DFT results

When AmCsS₂ in No. 166 is calculated with r²SCAN+rVV10, the colour CIELAB (L*) is 52, the colour CIELAB (a*) is -1, the colour CIELAB (b*) is 6 and the colour CIELAB (C*) is 6.
We ran r²SCAN on Cr₄MgAgSe₈ in No. 216 (remark: metallic, and in good metals electrons carry most of the heat) and found that its bulk over shear modulus is 4.20, its longitudinal sound speed is 4.21 km/s, its transverse sound speed is 1.79 km/s, its mean sound speed is 2.03 km/s, its Debye temperature is 216 K and its minimum lattice thermal conductivity is 0.55 W/(m K).